{"formula": "Cr2GeS4(111) surface", "sg": "Fd-3m", "case": "terminated by a half layer of Cr, with Ge beneath", "xc": "r2SCAN", "Cr surface-atom displacement along the outward normal, referenced to the slab center [angstrom]": -0.67}
{"formula": "ordered Ba0.75Sr0.25TiO3(100) surface", "sg": "I4mm", "case": "terminated by a half layer of Ti4O8, with Ba3SrO4 beneath, from the bulk band edges", "xc": "r2SCAN", "ionisation energy [eV]": 5.9}
{"formula": "O8P2SrV(11-1) surface", "sg": "C2/m", "case": "O-terminated, with a half layer of Sr and PO beneath, from the bulk band edges", "xc": "HSE06", "ionisation energy [eV]": 8.1}
{"formula": "RbNiBr3", "sg": "P63/mmc", "case": "(11-20) surface, ending in Br over RbNiBr, from the bulk band edges", "xc": "HSE06", "ionisation energy [eV]": 7.2}
{"formula": "Cu2MgSiS4", "sg": "Pmn21", "case": "Si on Mg's site", "xc": "HSE06", "remark": "further charges may be stable", "double donor level (2+/+) above Ev [eV]": 0.88, "double donor level (2+/+) below Ec [eV]": 2.19, "donor level (+/0) above Ev [eV]": 0.92, "donor level (+/0) below Ec [eV]": 2.15, "transition level (0/2-) above Ev [eV]": 2.54, "transition level (0/2-) below Ec [eV]": 0.52}
{"formula": "AgF3Ni(130) surface", "sg": "Cmcm", "case": "Ag-terminated, with F beneath", "xc": "r²SCAN+U", "surface energy σ [J m⁻²]": 0.6}
{"formula": "SrY2O4", "sg": "Cmcm", "case": "Mg on Y's site", "xc": "r²SCAN with HSE06 band edges", "acceptor level (0/-) above Ev [eV]": 1.35, "acceptor level (0/-) below Ec [eV]": 3.35}
{"formula": "MgHf2O5", "sg": "Cmcm", "case": "(001) surface, ending in O over HfO, from the bulk band edges", "xc": "r2SCAN", "ionisation energy [eV]": 6.7}